{"formula": "CsSb2S4", "sg": "P-1, triclinic", "xc": "PET-MAD-S 1.6+D3(BJ) (machine-learned potential)", "remark": "doubtful: it relaxed to a cell whose proportions differ from the given one's by over 8%", "heat of formation [eV per atom]": -0.72}